compound; space group; case; method; remark; result
Mg2Pd4In3; P-3m1; (11-20)-oriented surface, d_slab = 6.8 Å; vdW-DF2; doubtful: it includes the strain energy of another functional's geometry; surface energy 0.40 J/m²
La3Rh2In3; C2/m; (010)-oriented surface, d_slab = 11.9 Å; PBEsol; -; calculated E_gap 0.00 eV
TiMnCo2; P4/mmm; -; MS-PBEl; doubtful; "electronic density of states near the Fermi level (within about 0.4 eV) 0.334 states/eV per atom; spin polarization near EF 48.42 %; largest atomic spin magnetic moment 3.356 μB"
CdZnS2; P-4m2; (100)-oriented surface, d_slab = 17.7 Å; LDA+U; doubtful: it includes the strain energy of another functional's geometry; surface energy 0.56 J/m²
K4NaAt5; R-3m; neutral astatine on the potassium site (AtK) (site 2 of 2), 30-atom simulation cell; r2SCAN; -; "avg. 1NN radial relaxation around the defect (+ outward, − inward) 0.127 Å; maximum change in position of a host atom 0.495 Å"
Cs2BiF6; P-3m1; -; PBEsol; -; lowest optical phonon frequency at Γ (imaginary shown as negative) 48.34 cm⁻¹
NaCl-type cadmium sulphide; -; scandium dopant on a cadmium site (ScCd), sublattice concentration 1/16; LDA; -; calculated occupied-unoccupied gap 0.000 eV
ZrNb3N4; P-6m2; -; SevenNet-0 (machine-learned potential); -; average volume per atom 11.2 A^3/atom